compound	theory	remark	thermochemical threshold energy at 0 K [eV]
gas-phase dissociative electron attachment e⁻ + GaH2(NHtBu) → GaH2 + NHtBu⁻	B2GP-PLYP-D3(BJ)//ωB97X-D3(BJ)	not checked against measurements	3.07